An O atom (in C8H10O2Ru; bonded to C; one of 2 alike) of the adsorbed product of the step Ru(dmbd)(CO)3 → Ru(dmbd)(CO)2* + CO* (dmbd = 2,3-dimethylbutadiene) on bare Al(111) slab (coverage 0.91 per nm²) was studied in r²SCAN ΔSCF on r²SCAN+rVV10 geometries (remark: its lab check passed, but had no case like this; the product may have lower forms), where its O 1s BE (vs. E_F, one-point calibration to experiment) equals 532.86 eV.
A pair made of a W dopant on an In site and a Zn vacancy defect in ZnGaInO4 (P2/m) (Ga and Zn ordered in rows, charge +2, spin 1/2, on the In site with 6 O at a mean 2.19 Å, about C1 symmetry, nucleus: Ga with 4 O at 1.85 to 1.88 Å, 2.54 Å from the atom with the most spin) was studied in PBEsol on HSE06 geometries (remark: not fully relaxed; the isotropic part lacks core polarization), where its Fermi contact term for ⁶⁹Ga equals -35.9 MHz and its Ga-69 dipolar hyperfine constant A_dip (A∥ = A_iso + 2A_dip) equals 0.52 MHz.
Within B2GP-PLYP-D3(BJ)//ωB97X-D3(BJ), the gas-phase dissociative ionization e⁻ + MoCp(OMe)2 → MoCp(OMe)⁺ + OCH3 + 2 e⁻ (remark: not checked against measurements) is found to have a thermochemical threshold E_th(0 K) of 9.17 eV.
Within RPBE//rev-vdW-DF2, the reaction SiH2OC(CH3)(CHC(CH3)(O))* → acac* + SiH2* on Ni/Si-terminated NiSi(010) (axes b < a < c) (acac: acetylacetonate) (remark: not checked against measurements) is found to have an energy of reaction with all species adsorbed separately of -0.64 eV.